We ran r²SCAN on ordered RbVBr$_{2.5}$Cl$_{0.5}$ in Amm2 (remark: not the ground state; doubtful: the reference from which the result counts may be unsound) and found that its energy of mixing ΔE$_{mix}$ (reference states: RbVBr$_3$ and RbVCl$_3$, both in space group P63/mmc) is -7.132 meV per atom.